harmonic transition-state theory on rev-vdW-DF2 run on reaction RuO(dmpd)* → RuO* + dmpd* on Ru(0001), dmpd: 2,4-dimethylpentadienyl (remark: this method missed its lab check on barriers; the barrier may be far too high, as the path may not begin at the reactant's lowest pose; an earlier saddle may be higher) finished: log10(k_f/s⁻¹) at 200 °C = 2.2, log10(k_f/s⁻¹) at 300 °C = 4.0, log10(k_f/s⁻¹) at 400 °C = 5.3, lg(k_rev/s⁻¹) at 300 °C, site-normalised, unit coverages = 2.7
harmonic transition-state theory on r2SCAN+rVV10//rev-vdW-DF2 run on MoO(OH)I2(a) → MoOI2(a) + OH(a) on the molybdenum (111) surface (remark: the same calculation in rev-vdW-DF2 missed its lab check on barriers; the barrier may be far too high, as the path may not begin at the reactant's lowest pose; only an estimate, as no saddle converged) finished: log10(k_f/s⁻¹) at 200 °C = 1.5, log10(k_f/s⁻¹) at 300 °C = 3.5, log10(k_f/s⁻¹) at 400 °C = 4.9